## orthorhombic Ba₃Sc(CO₃)F₇ in Cmcm
r2SCAN+U, at the ground state's structure results
estimated depth of the Ce³⁺ 5d level below the conduction band edge: 1.13 eV

## orthorhombic Y₇Rh₂Te₂ in Imm2
r²SCAN results
density ρ: 6.04 g/cm³
energy relative to competing phases: -14 meV/atom
cohesive energy per atom: 4.99 eV per atom
N(E_F): 0.66 per eV per atom

## orthorhombic LaCuGe₂ in Cmcm, compare: elements
LDA results
theoretical Kohn–Sham gap in the local-density approximation (LDA): 0.00 eV

## orthorhombic UCu₅Al₇ in Imm2
r²SCAN results
density ρ: 6.45 g/cm³
energy relative to competing phases: 1 meV/atom
cohesive energy per atom: 4.15 eV per atom
N(E_F): 0.33 per eV per atom

## trigonal BaMg₂Bi₂ in P3̄m1
HSE06 results
theoretical electronic band gap: 1.06 eV

## orthorhombic Zr₂Ni₃Rh₃ in Pmmm
r²SCAN results
net spin moment: 0.23 μB/atom

## Ruddlesden–Popper Sr3Ti2O7 in I4/mmm
r2SCAN+rVV10 results
crystal elongation from the Wulff construction: 1
flatness of the equilibrium crystal shape: 1.291
relative area of the most exposed facet family in the Wulff construction: 39 %
average surface energy of the equilibrium crystal shape: 1.17 J/m^2
energy of formation of a 5 nm nanocrystal: -3.340 eV per atom
sphericity of the Wulff shape: 0.89

## monoclinic Ta₃Nb₂Ge₄ in P2₁/c, neutral Ta vacancy, Ta-rich
r²SCAN results
E_f: 0.51 eV

## tetragonal Cu₂InAlTe₄ in I4̄
HSE06 results
theoretical minimum vertical gap between the valence and conduction bands: 1.56 eV
theoretical band gap including spin-orbit coupling: 1.32 eV
density ρ: 5.56 g/cm³
energy relative to competing phases: 3 meV/atom

## monoclinic RbAgHfTe₃ in P2₁/m
HSE06 results
theoretical electronic band gap: 0.83 eV

## monoclinic Sc₅S₇ in C2/m, Mg interstitial
r²SCAN results
remark: sensitive to the k-mesh
binding energy E_b of one inserted Mg atom: -1.19 eV
insertion voltage V_ins (one Mg atom added): -0.59 V

## Ca2PN3 in Cmce
r²SCAN results
shear modulus: 77 GPa
E-modulus: 192 GPa

## β-Zr(411) slab in Im3̄m
r²SCAN results
remark: perhaps lowered by a distortion
specific surface energy: 1.60 J/m^2
observed: Zr (α (hcp), P63/mmc): mean surface energy = 1.9 J/m²

## LiNpO4 in P21/c
r²SCAN results
volume: 13.1 Å^3/atom

## hexagonal La₃AgSnS₇ in P6₃
HSE06 results
volume: 23.8 Å^3/atom

## Ti3Pd7 in P4/mmm, (110) surface
r²SCAN results
vacuum work function: 4.47 eV

## orthorhombic Sr₈Cu₄Al₂₈C in Pmm2, no spin
r²SCAN results
enthalpy of formation: -0.19 eV per atom

## monoclinic BaGa₂As₂ in P2/m
r²SCAN results
enthalpy of formation: -0.79 eV per atom

## tetragonal Sr₃Zr₂O₇ in I4/mmm
r2SCAN+U ΔSCF, scaled to measurement results
estimated lowest 4f→5d absorption energy of Ce³⁺: 3.30 eV

## hexagonal Zr₃Ru₃Ge₂B(0001) slab in P6̄2m
r²SCAN results
specific surface energy: 2.44 J/m^2

## monoclinic Ca₅ZnO₆ in C2/m
G0W0 with spin-orbit coupling results
theoretical electronic band gap: 5.87 eV

## orthorhombic Al₈SnO₁₄ in Pmc2₁
r²SCAN results
density ρ: 3.36 g/cm³
energy relative to competing phases: 159 meV/atom
cohesive energy per atom: 6.08 eV per atom

## monoclinic TlAsO₂(100) slab in Cc
r²SCAN results
specific surface energy: 0.11 J/m^2

## rhombohedral Mg₃RuO₆ in R3̄
r²SCAN results
bulk modulus B: 143 GPa

## orthorhombic Y₃RuO₇ in C222₁
HSE06 results
theoretical electronic band gap: 2.33 eV

## monoclinic ZnAu₂F₈ in P2₁/c
the study of doping limits (r2SCAN, against HSE06's band edges) results
E_CBM − E_pin for n-type doping: 0.09 eV

## Pd2AuHg in Fm-3m, (211) surface
r²SCAN results
specific surface energy: 1.16 J/m^2

## monoclinic MnNi₃Ga in C2/m
r²SCAN results
enthalpy of formation: -0.31 eV per atom

## TiTa4W3 in Pmmm
r²SCAN results
volume: 16.9 Å^3/atom

## MgZn3O4 in Cm
HSE06 results
net spin moment: 0.00 μB/atom

## Sc9Sb5O5 in P4/n, (001) surface
r²SCAN results
remark: on (001), N next to Sc, H to Sb and Sc
r2SCAN NH₃* dissociation barrier: 1.82 eV
energy barrier for dissociating gaseous NH₃ on the surface (r²SCAN): 0.80 eV
TS energy for NH₃ bond scission calculated with the r2SCAN meta-GGA: 0.797 eV

## rhombohedral GeMoO₂ in R3̄m
r2SCAN+rVV10 results
net spin moment: 0.00 μB/atom